1. Ti5Ni3 (P4/mmm): LDA N(E) within ~0.2 eV of E_F 1.121 states/eV per atom
2. half-Heusler MnPtSn (F-43m): HSE net spin moment 1.40 μ_B/atom [observed: saturation moment per atom = 1.14 μB (C1b)]
3. post-perovskite Fe2O3 (Cmcm), biaxial ε_∥ = +2.4%, (010) plane: LDA net spin moment 1.55 μ_B/atom [observed: unstrained Fe2O3 (maghemite (γ)): saturation moment per atom = 0.476 μB (0 K)]
4. YCoIr4 (Cmmm), at a pressure of 5 GPa: r²SCAN maximum distance from Co to its first-shell neighbors 2.533 angstrom, (V − V_0)/V_0 -2.022 %
5. Y6As5S (C2/m), biaxial ε_∥ = +2%, (001) plane: GGA-PBEsol average volume per atom 23.7 Å^3/atom
6. Zr3NiO (Cmcm), +1.5% biaxial strain in the (010) plane: r²SCAN maximum distance from Ni to its first-shell neighbors 2.669 angstrom, out-of-plane strain ε_⊥ for the (010) orientation -1.178 %
7. Sr2IrO4 (P4/mmm): r²SCAN largest atomic spin magnetic moment 1.681 μ_B [observed: Sr2IrO4 (I41/acd): ordered moment = 0.3 μB (for Ir)]
8. Zr4NO (Cmmm): MACE-MPA-0 (machine-learned potential) energy per atom referenced to the I41md atomic arrangement -1.057 meV/atom